| Crystal | Space group | Method | Result |
|---|---|---|---|
| In7GaAs6Sb2 | Pm, no. 6 | PBEsol | shear modulus (Hill average) 25.52 GPa; Young's modulus (Hill average) 65.92 GPa; Poisson's ratio (Hill average) 0.291; Vickers hardness (empirical estimate) 3.854 GPa |
| Ag3TaSSe3 | R3m, no. 160 | PET-OMat-S+D3(BJ) (machine-learned potential) | shear modulus (Hill average) 9.41 GPa; Young's modulus (Hill average) 25.08 GPa; elastic constant C11 35.73 GPa; elastic constant C12 16.13 GPa; elastic constant C13 21.51 GPa; elastic constant C33 35.92 GPa |